Simulation summary

| compound | space group | system | theory | remark | result |
|---|---|---|---|---|---|
| orthorhombic B$_3$N$_6$NaPb$_2$Sr$_2$ | Fmmm, #69 | - | HSE | - | formation energy per atom -0.55 eV/atom |
| triclinic HgSeTeZn | P1, #1 | neutral zinc vacancy ($\mathrm{V_{Zn}}$) (next to 2 Se and 2 Te), 32-atom cell, from the pure elements | HSE | doubtful: it includes the strain energy of another functional's geometry | defect formation energy 3.43 eV |
| S$_2$Zr | - | vanadium substitutional on zirconium in a sheet, 11.1% V | HISS | doubtful | calculated largest gap near E$_F$ 1.935 eV; calculated gap between the highest occupied and lowest unoccupied levels 1.935 eV |
| rhombohedral NiO$_6$PtSr$_2$ | R$\bar{3}$, #148 | - | GGA-PBEsol | - | lowest ω$_{opt}$(Γ) (< 0 if imaginary) 92.57 cm-1 |
| tetragonal Ge$_2$Mo$_3$Si$_4$ | I4/mmm, #139 | (110) slab, 9.1 Å film | GGA-PBEsol | - | DOS within ~0.2 eV of E$_F$ 0.499 states/eV per atom |
| rhombohedral Ag$_6$Cu | R$\bar{3}$m, #166 | (11$\bar{2}$0) slab, 5.7 Å film | r²SCAN | - | specific surface energy 1.11 J/m2 |
| rhombohedral FTi | R$\bar{3}$m, #166 | two-dimensional crystal, 4 layers | rVV10 | - | energy of cleavage 0.37 J/m2 |
| Sr2CaAg6 | - | (10-10) film, about 7 Å thick ({11-20} on the underlying hexagonal axes), with Cd for the outermost Ag | HSE | - | work function Φ 3.39 eV |
| Y3CuSiSe7 | P63 | neutral Y vacancy, 24-atom cell, from the pure elements | r²SCAN+D3(BJ) | - | defect formation energy 8.02 eV |
| cubic Mg$_4$O$_3$Se | Pm$\bar{3}$m, #221 | - | HSE | - | strong-absorption onset (α = 10 μm⁻¹) 5.818 eV; power reflection coefficient at 589 nm 9.941 %; refractive index n (λ = 589 nm) 1.921; imaginary refractive index (589 nm) 0.000; refractive index n (λ = 193 nm) 2.457; imaginary refractive index (193 nm) 0.220 |
| monoclinic NbS$_2$Se$_2$W | Cm, #8 | arsenic substitutional on sulfur ($\mathrm{As_{S}}$) (site 3 of 4), 1 in 8 | optB88-vdW | - | DOS within ~0.4 eV of E$_F$ 0.484 states/eV per atom |
| NbNiGe | Pnma | (010) surface, 3.7 Å film | r²SCAN | - | average nearest-neighbour interatomic distance 2.429 Å; slab thickness d between the centres of the outermost atoms 2.441 Å; closest atom–atom distance 2.413 Å |